Computed values

1. Na2CeMnO4 (space group I-4m2): r2SCAN+U largest atomic moment 4.18 μB, magnetisation 0.00 T, lead of parallel spins over the best other order -27 meV per magnetic atom